Simulation summary

Compound & Symmetry & Case & Theory & Remark & Result \\
\hline
C$_{2}$H$_{5}$(a) → C$_{2}$H$_{4}$(a) + H(a) on the Ir(211) facet & - & - & r2SCAN+rVV10//rev-vdW-DF2 & not checked against measurements & reaction energy E$_{rxn}$, non-interacting separate adsorbates -0.77 eV \\
reaction Ru(cymene)(tmm)(g) + 2 (CH3)3CNH2(g) → Ru(s) + 10 C2H4(g) + 2 HCN(g) & - & cymene: p-cymene, tmm: trimethylenemethane & ωB97M-V with measured sublimation enthalpies & this method missed its lab check & ΔH(298 K) of reaction 8.87 eV \\
Mo(110) surface with a 1/2 ML (2×1) oxygen overlayer in threefold sites & - & Hf atom (in C11H13Hf; bonded to 11 C, and to 2 O of the surface) of reacted HfCp2Me2 (split into C11H13Hf (on O) and CH3 (on Mo)), coverage 0.89 × 10¹⁴ cm⁻² & r2SCAN ΔSCF on r2SCAN+rVV10 geometries & not checked against measurements; other products may be lower; less sure for a transition metal in a compound & core-level Hf 4f7/2 binding-energy shift (relative to Hf bonded to 12 C in gaseous HfCp2Me2, after adding the adsorbate-free surface's work function) 0.26 eV; initial-state part of the Hf 4f7/2 shift (relative to Hf bonded to 12 C in gaseous HfCp2Me2, after adding the adsorbate-free surface's work function) 2.08 eV; final-state (screening) part of the Hf 4f7/2 shift (relative to Hf bonded to 12 C in gaseous HfCp2Me2, after adding the adsorbate-free surface's work function) -1.82 eV \\
Ti$_{5}$Si$_{3}$ & #193 & nickel diffusing by the vacancy mechanism, substitutional on the Ti site, paired with V_Ti & r²SCAN & not checked against measurements; a lower electronic state may exist & E$_{b}$(solute–vacancy), with E$_{b}$ > 0 for attraction 0.07 eV \\